Within r2SCAN, a neutral Sc-on-Pt antisite in ScPtAl [Pnma, #62] (24-atom cell) is found to have an average nearest-neighbor outward relaxation at the defect site of 0.133 angstrom and a largest host-atom relaxation distance of 0.633 angstrom. Within r2SCAN, a neutral missing Zr atom in CuZr2Sb3 [P-4m2, #115] (24-atom cell) is found to have an average nearest-neighbor outward relaxation at the defect site of -0.010 angstrom and a largest host-atom relaxation distance of 0.253 angstrom. Within r2SCAN, a neutral Ga-on-Ge antisite in CaRh3GaGe [P-6m2] (36-atom cell) is found to have an average nearest-neighbor outward relaxation at the defect site of 0.035 angstrom and a largest host-atom relaxation distance of 0.078 angstrom. A neutral Ge vacancy (10-fold site) in Ni7Ge4 [P-6m2] (33-atom cell) was studied in r2SCAN, where its average nearest-neighbor outward relaxation at the defect site equals -0.075 angstrom and its largest host-atom relaxation distance equals 1.134 angstrom. Within r2SCAN, a neutral P vacancy in In2Ga2PSb3 [P3m1] (32-atom cell) is found to have an average nearest-neighbor outward relaxation at the defect site of -0.277 angstrom and a largest host-atom relaxation distance of 0.803 angstrom. Within r2SCAN, a neutral Zn vacancy (site 1 of 2) in CdZn3Te4 [P-4m2] (32-atom cell) is found to have an average nearest-neighbor outward relaxation at the defect site of -0.119 angstrom and a largest host-atom relaxation distance of 0.124 angstrom. Within r2SCAN, a neutral missing Ge atom (next to 2 Co, 2 Ge, 2 Ni and 5 Si) in Co2Ni2Si3Ge5 [Cm, #8] (36-atom cell) is found to have an average nearest-neighbor outward relaxation at the defect site of 0.025 angstrom and a largest host-atom relaxation distance of 0.509 angstrom. Within r2SCAN, a neutral missing Cr atom in Hf2Cr3Mn [R-3m, #166] (24-atom cell) is found to have an average nearest-neighbor outward relaxation at the defect site of -0.034 angstrom and a largest host-atom relaxation distance of 0.077 angstrom. Within r2SCAN, a neutral In-on-Pt antisite (site 2 of 3) in La2Pt4InSi3 [P-4m2, #115] (30-atom cell) is found to have an average nearest-neighbor outward relaxation at the defect site of 0.179 angstrom and a largest host-atom relaxation distance of 0.184 angstrom. Within r2SCAN, a neutral missing Pt atom in RhPt [P4/nmm, #129] (32-atom cell) is found to have an average nearest-neighbor outward relaxation at the defect site of -0.058 angstrom and a largest host-atom relaxation distance of 0.074 angstrom. A neutral missing C atom (site 1 of 2) in ZrNb2C3 [Immm, #71] (30-atom cell) was studied in r2SCAN, where its average nearest-neighbor outward relaxation at the defect site equals 0.095 angstrom and its largest host-atom relaxation distance equals 0.133 angstrom. A neutral missing Pd atom in BaPtPd2 [C2/m, #12] (36-atom cell) was studied in r2SCAN, where its average nearest-neighbor outward relaxation at the defect site equals -0.049 angstrom and its largest host-atom relaxation distance equals 0.286 angstrom.